First-principles data

Ru(0001), with a full layer of H in fcc hollows, surface Ru atom (bonded to H and 12 Ru; 2.1 Å below the adsorbate-free surface's top heavy atom; one of 3 alike) beside adsorbed atomic S, coverage 0.99 per nm²; r²SCAN on r²SCAN+rVV10 geometries; Bader charge of Ru (ground state): 0.04 e; Bader charge of Ru (with the core hole, counting its charge): -0.26 e